First-principles data

Calculations on an In atom (neighbours O at 2.08, 2.10, 2.14 and 2.30 Å; H at 1.88 Å; nearest metal In at 3.29 Å; 1.88 Å from the defect) at an O vacancy holding two H (charge +2; as one H on metal and a hydroxyl; the missing O was bonded to 3 In; nearest metals In at 2.2 Å, In at 2.3 Å, In at 2.4 Å, In at 3.2 Å and In at 3.2 Å) in amorphous-phase In2O3 with r2SCAN ΔSCF (remark: not checked against measurements; a learned potential made the glass; without the cell's charged background, about 0.2 eV higher per unit of positive charge) yield a core-level In 3d binding-energy shift (relative to its element's mean in the defect-free film) of 0.37 eV.
With HSE06 ΔSCF on r2SCAN geometries, we obtain for an In atom (neighbours O at 2.01, 2.03, 2.07 and 2.11 Å; nearest metal Zn at 2.96 Å) in amorphous In-Ga-Zn oxide (In:Ga:Zn = 1:3:6) (defect-free, quenched sample 7) (remark: not checked against measurements; a learned potential made the glass) a core-level In 3d binding-energy shift (relative to its element's mean in the defect-free film) of 0.36 eV.
With r2SCAN ΔSCF, we obtain for an In atom (with a share of the trapped electrons; neighbours O at 2.12, 2.16, 2.18 and 2.44 Å; nearest metal Ga at 2.70 Å; 1.44 Å from the defect) at an O vacancy with one H 2.9 Å away (charge -1; as H on metal; the missing O was bonded to 2 In, 1 Ga and 1 Zn; the metals nearest to the vacant site are In at 1.4 Å, Ga at 1.7 Å, In at 2.5 Å, Zn at 2.5 Å and In at 3.6 Å) in amorphous 3:1:1 indium-gallium-zinc oxide (remark: not checked against measurements; a learned potential made the glass; metals trap two of the electrons, and in HSE06 such forms are almost never as stable as charge +1; without the cell's charged background, about 0.2 eV higher per unit of positive charge) a core-level In 3d binding-energy shift (relative to its element's mean in the defect-free film) of -0.21 eV.
Calculations on an In atom (neighbours O at 2.00, 2.06, 2.07 and 2.14 Å; nearest metal Zn at 3.34 Å; 2.29 Å from the defect) at an O vacancy (charge +2; the missing O was bonded to 1 In, 1 Ga and 1 Zn; nearest metals Zn at 1.8 Å, In at 2.3 Å, Ga at 2.5 Å, Ga at 3.5 Å and In at 4.0 Å) in reduced-density amorphous InGaZnO4 (ρ = 5.24 g cm⁻³) with LAK ΔSCF on r2SCAN geometries (remark: not checked against measurements; a learned potential made the glass; includes a lasting rearrangement of the glass; without the cell's charged background, about 0.2 eV higher per unit of positive charge) yield a core-level In 3d binding-energy shift (relative to its element's mean in the defect-free film) of 0.35 eV.
With r2SCAN ΔSCF, we obtain for In_Hf-Zr_Hf in monoclinic HfO2 [P2_1/c] (charge -1, atom: In with 7 O at 2.10 to 2.39 Å, part of the defect) (remark: such values missed their lab check, which had only other elements) a core-level In 3d binding-energy shift (relative to In on Hf's site at charge -1) of 0.02 eV, an initial-state part of the In 3d shift (relative to In on Hf's site at charge -1) of 0.02 eV and a final-state (screening) part of the In 3d shift (relative to In on Hf's site at charge -1) of 0.00 eV.
Calculations on an In atom (with a share of the trapped electrons; neighbours O at 2.10, 2.17 and 2.24 Å; nearest metal In at 2.78 Å; 3.39 Å from the defect) at an O vacancy holding one H (charge -1; as H on metal; the missing O was bonded to 3 In; nearest metals In at 1.9 Å, In at 2.0 Å, In at 3.4 Å, In at 3.5 Å and Zn at 3.5 Å) in In-Zn-O in the amorphous phase (In:Zn at. ratio 5:1) with LAK ΔSCF on r2SCAN geometries (remark: not checked against measurements; a learned potential made the glass; it may ionize in a larger cell; metals trap two of the electrons, and in HSE06 such forms are almost never as stable as charge +1; without the cell's charged background, about 0.2 eV higher per unit of positive charge) yield a core-level In 3d binding-energy shift (relative to its element's mean in the defect-free film) of -0.28 eV.
With LAK ΔSCF on r2SCAN geometries, we obtain for an In atom (with a share of the trapped electrons; neighbours O at 2.07, 2.12 and 2.21 Å; nearest metal Ga at 2.58 Å; 1.93 Å from the defect) at an O vacancy holding one H (charge -1; as H on metal; the missing O was bonded to 2 In and 2 Ga; nearest metals In at 1.9 Å, Ga at 1.9 Å, Ga at 2.1 Å, In at 2.6 Å and Ga at 3.5 Å) in In-Ga-O in the amorphous phase (In:Ga at. ratio 2:1) (remark: not checked against measurements; a learned potential made the glass; metals trap two of the electrons, and in HSE06 such forms are almost never as stable as charge +1; without the cell's charged background, about 0.2 eV higher per unit of positive charge) a core-level In 3d binding-energy shift (relative to its element's mean in the defect-free film) of -0.38 eV.
Calculations on an In atom (with a share of the trapped electrons; neighbours O at 2.08, 2.23, 2.29 and 2.34 Å; nearest metal In at 2.87 Å; 2.04 Å from the defect) at an O vacancy holding one H (charge -1; as H on metal; the missing O was bonded to 4 In; nearest metals In at 2.0 Å, In at 2.1 Å, In at 2.3 Å, In at 2.4 Å and In at 3.8 Å) in In-Ga-O in the amorphous phase (In:Ga at. ratio 1:1) with LAK ΔSCF on r2SCAN geometries (remark: not checked against measurements; a learned potential made the glass; it may ionize in a larger cell; metals trap two of the electrons, and in HSE06 such forms are almost never as stable as charge +1; without the cell's charged background, about 0.2 eV higher per unit of positive charge) yield a core-level In 3d binding-energy shift (relative to its element's mean in the defect-free film) of -0.92 eV.
Calculations on a random atom in amorphous 1:2:1 indium-gallium-zinc oxide (free of defects) with LAK ΔSCF on r2SCAN geometries (remark: not checked against measurements; a learned potential made the glass) yield a core-level In 3d binding-energy shift (relative to its element's mean in the defect-free film, mean over 16 sites) of 0.05 eV, a core-level In 3d binding-energy shift (relative to its element's mean in the defect-free film, lowest of 16 sites) of -0.56 eV, a core-level In 3d binding-energy shift (relative to its element's mean in the defect-free film, highest of 16 sites) of 0.63 eV, a scatter (1σ) of the core-level In 3d binding-energy shift (over 16 sites) of 0.36 eV, a core-level In 3d binding-energy shift (relative to its element's mean in the defect-free film, mean over the 8 sites where it's bonded to 5 O) of 0.23 eV and a core-level In 3d binding-energy shift (relative to its element's mean in the defect-free film, mean over the 7 sites where it's bonded to 6 O) of -0.13 eV.
Calculations on a metal with a share of the trapped electrons at interstitial H (charge -1; with two electrons trapped on metals) in amorphous 5:1:3 indium-gallium-zinc oxide with LAK ΔSCF on r2SCAN geometries (remark: not checked against measurements; a learned potential made the glass; without the cell's charged background, about 0.2 eV higher per unit of positive charge; most sites may ionize in a larger cell; some sites aren't minima in HSE06; most sites include a lasting rearrangement of the glass; most sites are probably less stable than at charge +1) yield a core-level In 3d binding-energy shift (relative to its element's mean in the defect-free film, mean over 32 sites where that is In) of -0.47 eV, a core-level In 3d binding-energy shift (relative to its element's mean in the defect-free film, lowest of 32 sites where that is In) of -0.98 eV, a core-level In 3d binding-energy shift (relative to its element's mean in the defect-free film, highest of 32 sites where that is In) of 0.07 eV, a core-level In 3d binding-energy shift (relative to its element's mean in the defect-free film, mean over the 8 sites where it's bonded to 3 O) of -0.40 eV, a core-level In 3d binding-energy shift (relative to its element's mean in the defect-free film, mean over the 17 sites where it's bonded to 4 O) of -0.53 eV and a core-level In 3d binding-energy shift (relative to its element's mean in the defect-free film, mean over the 7 sites where it's bonded to 5 O) of -0.41 eV.
Calculations on an In atom (with a share of the trapped electrons; neighbours O at 2.16, 2.17 and 2.19 Å; nearest metal Zn at 2.62 Å; 4.66 Å from the defect) at interstitial H (charge -1; as a hydroxyl; nearest metals Zn at 2.1 Å, Zn at 2.3 Å, Zn at 2.4 Å, In at 2.5 Å and In at 2.7 Å) in amorphous In-Ga-Zn oxide (In:Ga:Zn = 2:1:3) with LAK ΔSCF on r2SCAN geometries (remark: not checked against measurements; a learned potential made the glass; the structure isn't a minimum in HSE06; metals trap two of the electrons, and in HSE06 such forms are almost never as stable as charge +1; includes a lasting rearrangement of the glass; without the cell's charged background, about 0.2 eV higher per unit of positive charge) yield a core-level In 3d binding-energy shift (relative to its element's mean in the defect-free film) of -0.19 eV.
With HSE06 ΔSCF on r2SCAN geometries, we obtain for an In atom (neighbours O at 2.06, 2.13, 2.20 and 2.21 Å; H at 1.77 Å; nearest metal Zn at 3.24 Å; 1.77 Å from the defect) at an O vacancy holding two H (charge +2; as one H on metal and a hydroxyl; the missing O was bonded to 4 In; nearest metals In at 2.1 Å, In at 2.3 Å, In at 2.3 Å, In at 2.7 Å and Zn at 3.7 Å) in In-Zn-O in the amorphous phase (In:Zn at. ratio 2:1) (remark: not checked against measurements; a learned potential made the glass; without the cell's charged background, about 0.2 eV higher per unit of positive charge) a core-level In 3d binding-energy shift (relative to its element's mean in the defect-free film) of 0.13 eV.